Crystal & Functional & Remark & Shortest Ta–Si bond length between adsorbate and surface [Å] & Shortest Ta(adsorbate)–Ta(surface) bond length [Å] & Shortest Br–Si bond length between adsorbate and surface [Å] & Shortest Br–Ta bond length between adsorbate and surface [Å] & Maximum Ta–Br bond distance in the adsorbate [Å] \\
\hline
TaBr$_{5}$(ads) on TaSi$_{2}$(10-12) with Si termination & rev-vdW-DF2 & some starts fell apart, so it may be short-lived & 2.55 & 3.37 & 2.38 & 2.65 & 2.87 \\